When a C atom (in C7H8OSi; bonded to 3 H and O) of the adsorbed product of the step O-H* + O-SiPh(OMe)2* → (O)2SiPh(OMe)* + MeOH (earlier: SiPh(OMe)3 binds at O-H and loses OMe as MeOH) on a-SiO2 (4.1 OH/nm²) (coverage 0.69 × 10¹⁴ cm⁻²) is calculated with HSE06 ΔSCF on r2SCAN+rVV10 geometries (remark: not checked against measurements; one small patch, and a learned potential made the glass; the surface is metastable, as it has a lower form; the product may have lower forms), the core-level C 1s binding-energy shift (relative to C bonded to 3 H and O in gaseous SiPh(OMe)3) is 0.15 eV.